According to r²SCAN, a neutral vacant Ba site (site 2 of 2) in trigonal Ba<sub>3</sub>ZrCr<sub>2</sub>O<sub>9</sub> in P-3m1, trigonal (supercell of 30 atoms) has an average outward movement of the atoms coordinating the defect site of 0.019 Å and a maximum atomic displacement in the host lattice of 0.300 Å.
At the r²SCAN level, a neutral vacant Sr site (site 2 of 2) in trigonal Sr<sub>3</sub>Fe<sub>2</sub>SnO<sub>9</sub> in P-3, trigonal (supercell of 45 atoms) shows an average outward movement of the atoms coordinating the defect site of 0.103 Å and a maximum atomic displacement in the host lattice of 0.131 Å.